Calculated properties

With r2SCAN, we obtain for O hopping between interstitial positions in tetragonal niobium trialuminide (I4/mmm) (highest saddle point for diffusion in the (001) plane, O coordinated by 3 Al) (remark: rough, from a coarse k-mesh) a relaxation volume of 8.9 Å³.

Calculations on Li on Ir's site in fcc Ir (Fm-3m) with r2SCAN (remark: the same calculation in PBEsol missed its lab check) yield a relaxation volume of -2.6 Å³, a slope of the formation energy with tensile biaxial strain in the (111) plane of 92 meV/% and a slope of the formation energy with tensile strain under uniaxial stress along [100] of 27 meV/%.

Calculations on Zn on Hf's site in HfZrO4 (Pc) (an ordered alloy, in its lowest form at each charge) with HSE06 (remark: a doubtful state; not checked against measurements) yield a relaxation volume (charge 0) of 4.3 Å³, a slope of the formation energy with tensile biaxial strain in the (001) plane (charge 0) of -12 meV/% and a slope of the formation energy with tensile strain under uniaxial stress along [100] (charge 0) of 29 meV/%.

Calculations on a Ge–F defect pair (Ge<sub>Ga</sub>–F<sub>i</sub>) in wurtzite gallium nitride (P6<sub>3</sub>mc) (global-minimum configuration found for each charge state) with DD-r2SCAN (remark: not checked against measurements) yield a relaxation volume (charge 0) of 6.4 Å³, a slope of the formation energy with tensile biaxial strain in the (001) plane (charge 0) of -129 meV/%, a slope of the formation energy with tensile strain under uniaxial stress along [100] (charge 0, minimum over orientations) of -45 meV/% and a slope of the formation energy with tensile strain under uniaxial stress along [100] (charge 0, maximum over orientations) of -40 meV/%.

With r2SCAN, we obtain for As on C's site in C (Fd-3m) (in its lowest form at each charge) a relaxation volume (charge +1, Fermi level at the valence band top) of 11.1 Å³, a relaxation volume (charge +1, Fermi level at the conduction band bottom) of 12.0 Å³, a slope of the formation energy with tensile biaxial strain in the (001) plane (charge +1, Fermi level at the valence band top) of -559 meV/% and a slope of the formation energy with tensile strain under uniaxial stress along [110] (charge +1, Fermi level at the valence band top) of -276 meV/%.

With DD-r2SCAN, we obtain for Mg on Al's site in rhombohedral LaAlO3 (R-3c) (in its lowest form at each charge) (remark: rough, as the host's stress is far from linear; not checked against measurements) a relaxation volume (charge +1, Fermi level at the valence band top) of 8.6 Å³ and a relaxation volume (charge +1, Fermi level at the conduction band bottom) of 7.2 Å³.

Calculations on Be incorporated on the Hf sublattice (BeHf) in baddeleyite-type hafnium oxide (global-minimum configuration found for each charge state) with r2SCAN (remark: not checked against measurements) yield a relaxation volume (charge -2, Fermi level at the valence band top) of 5.4 Å³, a relaxation volume (charge -2, Fermi level at the conduction band bottom) of 3.6 Å³, a slope of the formation energy with tensile biaxial strain in the (001) plane (charge -2, Fermi level at the valence band top) of -55 meV/% and a slope of the formation energy with tensile strain under uniaxial stress along [100] (charge -2, Fermi level at the valence band top) of -119 meV/%.

Calculations on Cr on Ta's site in Ta (Im-3m) with PBEsol (remark: this method missed its lab check) yield a relaxation volume of -6.1 Å³, a slope of the formation energy with tensile biaxial strain in the (110) plane of 75 meV/% and a slope of the formation energy with tensile strain under uniaxial stress along [100] of 21 meV/%.